DFT results

- CdThF6 in No. 225: r2SCAN+D3(BJ) mh* (harmonic average over directions) 1.026 m₀
- Ba3SrCl4Br4 in No. 107: DFT (PBEsol) (remark: doubtful) mh* (harmonic average over directions) 1.038 m₀
- Mg5SSe4 in No. 71: MGGAC mh* (harmonic average over directions) 0.653 m₀
- KAgZn3O4 in No. 8: r2SCAN+D4 (remark: doubtful) mh* (harmonic average over directions) 1.089 m₀
- RbSnH in No. 11: DFT (PBEsol) mh* (harmonic average over directions) 0.636 m₀, GH 8.08 GPa, E_VRH 20.41 GPa, Poisson's ratio νH in the Hill approximation 0.263, longitudinal wave speed cL in a polycrystal 2.541 km/s
- ZnGa6SiN8 in P-42m: r2SCAN+D3(BJ)-ATM (remark: doubtful) mh* (harmonic average over directions) 0.999 m₀
- Li2NaTa3O9 in No. 164: DFT (PBEsol) mh* (harmonic average over directions) 1.700 m₀
- Ag2HfBr6 in No. 162: r2SCAN+D3(BJ) (remark: doubtful) mh* (harmonic average over directions) 1.365 m₀